At the LC-ωPBE-D3(BJ)/SMD//B3LYP-D4 level, the aqueous reaction HF + SiH(GeH3)2(SiH3) → SiF(GeH3)2(SiH3) + H2 (undissociated molecules at 1 mol/L in pure water, no explicit solvent) (remark: checked against only a few measurements; the continuum hydrates HF too weakly) shows a Gibbs energy of reaction at 25 °C of -63.5 kJ/mol.
According to r²SCAN-D4/SMD//B3LYP-D4, the aqueous reaction with reactants HF and GeF(OH)2(OSiH3) and products SiH3(OH) and GeF2(OH)2 (1 mol dm⁻³ in pure water, undissociated forms, no explicit solvent) (remark: checked against only a few measurements; the continuum hydrates HF too weakly) has a Gibbs energy of reaction at 25 °C of -21.1 kJ/mol.
According to LC-ωPBE-D3(BJ)/SMD//B3LYP-D4, the aqueous reaction H2O2 + Zn(OH)(OGa(OH)2(H2O))(H2O)2 → Ga(OH)2(OOH)(H2O) + Zn(OH)2(H2O)2 (undissociated molecules at 1 mol/L in pure water, no explicit solvent) (remark: checked against only a few measurements) has a Gibbs energy of reaction at 25 °C of 79.7 kJ/mol.
At the r²SCAN-D4/SMD//B3LYP-D4 level, the aqueous reaction NH3 + Si(NH2)3(NHSiH3) → SiH3(NH2) + Si(NH2)4 (undissociated molecules at 1 mol/L in pure water, no explicit solvent) (remark: checked against only a few measurements) shows a Gibbs energy of reaction at 25 °C of 11.6 kJ/mol.